First-principles data

r2SCAN on HSE06 geometries run on aluminium nitride, complex of Li substituting for Al and Sc substituting for Al (LiAl–ScAl), charge -1, spin 1/2, about Cs symmetry, nucleus: Sc with 5 N at 2.03 to 2.78 Å, part of the defect, 2.05 Å from the atom with the most spin (remark: not checked against measurements) finished: CQ(⁴⁵Sc) = -20.7 MHz
r2SCAN on HSE06 geometries run on ordered Hf0.5Zr0.5O2 [Pc], complex of Ga substituting for Hf and Sc substituting for Hf (GaHf–ScHf), polar orthorhombic phase, Hf and Zr in alternate (001) planes, charge -1, spin 1/2, about C1 symmetry, nucleus: Sc with 7 O at 2.05 to 2.41 Å, part of the defect, 2.41 Å from the atom with the most spin (remark: not checked against measurements; this charge is never the stable one; the sign means little, as η is near 1) finished: CQ(⁴⁵Sc) = 15.4 MHz
DD-PBE0 on HSE06 geometries run on gallium mononitride, complex of Sc substituting for Ga and a vacant N site (ScGa–VN), charge -1, spin 1, about Cs symmetry, nucleus: Sc with 3 N at 2.11 to 2.13 Å, part of the defect and with the most spin (remark: not checked against measurements; the ground state is unsure; the sign means little, as η is near 1) finished: CQ(⁴⁵Sc) = -10.0 MHz
r2SCAN on HSE06 geometries run on MgO [Fm-3m], Al on Mg's site next to Sc on Mg's site, charge +1, spin 1/2, about C2v symmetry, nucleus: Sc with 6 O at 2.13 to 2.20 Å, part of the defect and with the most spin (remark: not checked against measurements) finished: CQ(⁴⁵Sc) = 5.06 MHz
DD-PBE0 on HSE06 geometries run on m-hafnium(IV) oxide, complex of Sc substituting for Hf and W substituting for Hf (ScHf–WHf), charge -1, spin 1, about C1 symmetry, nucleus: Sc with 7 O at 2.07 to 2.35 Å, part of the defect, 3.25 Å from the atom with the most spin (remark: not checked against measurements) finished: CQ(⁴⁵Sc) = -9.81 MHz